Calculations on pseudomorphic Zn on bare TiN(100) with RPBE (remark: the same calculation in r2SCAN+rVV10 missed its lab check on wetting; a layer relaxed to another structure in this method) yield an energy per atom to add ML 2, referenced to strain-free bulk metal of 0.12 eV and an energy per atom to add ML 3, referenced to strain-free bulk metal of 0.02 eV.
With RPBE, we obtain for coherently strained V on TiN(111) with a full O monolayer where the next N layer would sit (remark: the same calculation in r2SCAN+rVV10 missed its lab check on wetting; a layer relaxed to another structure in this method; an idealized termination) an energy per atom to add ML 2, referenced to strain-free bulk metal of -0.13 eV and an energy per atom to add ML 3, referenced to strain-free bulk metal of 0.24 eV.
With RPBE, we obtain for Ni lattice-matched in-plane to an Ag(110) substrate (remark: the same calculation in r2SCAN+rVV10 missed its lab check on wetting; two layers have merged into one denser, buckled layer) an energy per atom to add ML 2, referenced to strain-free bulk metal of 0.58 eV and an energy per atom to add ML 3, referenced to strain-free bulk metal of -0.07 eV.
With rev-vdW-DF2, we obtain for a pseudomorphic Ir overlayer on clean ZrN(100) (remark: the same calculation in r2SCAN+rVV10 missed its lab check on wetting; a stack has a lower form in a 2×2 cell) an energy per atom to add ML 2, referenced to strain-free bulk metal of 0.55 eV and an energy per atom to add ML 3, referenced to strain-free bulk metal of -0.12 eV.
With RPBE, we obtain for a pseudomorphic Al film on the bare cubic TaN(100) surface (remark: the same calculation in r2SCAN+rVV10 missed its lab check on wetting; depends on the slab's thickness, as the crystal is unstable; a layer relaxed to another structure in this method; includes a change of the substrate itself; a soft, vacancy-free slab, unlike the real crystal; the slab's layers can slide, which moves energies by 0.2 eV) an energy per atom to add ML 2, referenced to strain-free bulk metal of 0.05 eV.
Calculations on a pseudomorphic Ru overlayer on clean ZrN(100) with r2SCAN+rVV10 (remark: this method missed its lab check on wetting; a stack has a lower form in a 2×2 cell) yield an energy per atom to add ML 2, referenced to strain-free bulk metal of 0.36 eV and an energy per atom to add ML 3, referenced to strain-free bulk metal of 0.19 eV.
Calculations on pseudomorphic Nb on Re(0001) with DFT-PBEsol (remark: the same calculation in r2SCAN+rVV10 missed its lab check on wetting; a layer relaxed to another structure in this method) yield an energy per atom to add ML 2, referenced to strain-free bulk metal of 0.27 eV and an energy per atom to add ML 3, referenced to strain-free bulk metal of 0.26 eV.
Calculations on pseudomorphic W on Pt(110) with r2SCAN+rVV10 (remark: this method missed its lab check on wetting; the program warned about an electronic state; the slab's magnetism may be an artefact) yield an energy per atom to add ML 2, referenced to strain-free bulk metal of 0.58 eV, an energy per atom to add ML 3, referenced to strain-free bulk metal of 0.37 eV and a ΔE_bury per atom (first ML beneath one substrate layer) of -1.16 eV.
With rev-vdW-DF2, we obtain for Mo lattice-matched in-plane to an Zn(0001) substrate (remark: the same calculation in r2SCAN+rVV10 missed its lab check on wetting; a layer relaxed to another structure in this method) an energy per atom to add ML 2, referenced to strain-free bulk metal of 0.48 eV and an energy per atom to add ML 3, referenced to strain-free bulk metal of 0.55 eV.
Calculations on Zn lattice-matched in-plane to an Pd(110) substrate with RPBE (remark: the same calculation in r2SCAN+rVV10 missed its lab check on wetting; the slab's magnetism may be an artefact) yield an energy per atom to add ML 2, referenced to strain-free bulk metal of 0.10 eV.
Calculations on pseudomorphic Ru on bare cubic TaN(100) with rev-vdW-DF2 (remark: the same calculation in r2SCAN+rVV10 missed its lab check on wetting; depends on the slab's thickness, as the crystal is unstable; a layer relaxed to another structure in this method; includes a change of the substrate itself; a form with a torn or sheared substrate is lower; a soft, vacancy-free slab, unlike the real crystal; the slab's layers can slide, which moves energies by 0.2 eV) yield an energy per atom to add ML 2, referenced to strain-free bulk metal of 0.67 eV.
Calculations on Co lattice-matched in-plane to an Ni(110) substrate with DFT-PBEsol (remark: the same calculation in r2SCAN+rVV10 missed its lab check on wetting) yield an energy per atom to add ML 2, referenced to strain-free bulk metal of 0.01 eV and a ΔE_bury per atom (first ML beneath one substrate layer) of -0.14 eV.
With DFT-PBEsol, we obtain for V lattice-matched in-plane to an Ir(100) substrate (remark: the same calculation in r2SCAN+rVV10 missed its lab check on wetting; a layer relaxed to another structure in this method) an energy per atom to add ML 2, referenced to strain-free bulk metal of -0.06 eV and an energy per atom to add ML 3, referenced to strain-free bulk metal of 0.17 eV.
With DFT-PBEsol, we obtain for a pseudomorphic Au overlayer on clean TiN(100) (remark: the same calculation in r2SCAN+rVV10 missed its lab check on wetting; a layer relaxed to another structure in this method) an energy per atom to add ML 2, referenced to strain-free bulk metal of 0.18 eV and an energy per atom to add ML 3, referenced to strain-free bulk metal of -0.07 eV.
Calculations on Ir lattice-matched in-plane to an Cu(111) substrate with DFT-PBEsol (remark: the same calculation in r2SCAN+rVV10 missed its lab check on wetting; a stack has a lower form in a 2×2 cell) yield an energy per atom to add ML 2, referenced to strain-free bulk metal of 0.68 eV and an energy per atom to add ML 3, referenced to strain-free bulk metal of 0.44 eV.
With r2SCAN+rVV10, we obtain for Ta lattice-matched in-plane to an Pt(100) substrate (remark: this method missed its lab check on wetting; the program warned about an electronic state) an energy per atom to add ML 2, referenced to strain-free bulk metal of -0.33 eV and an energy per atom to add ML 3, referenced to strain-free bulk metal of 0.30 eV.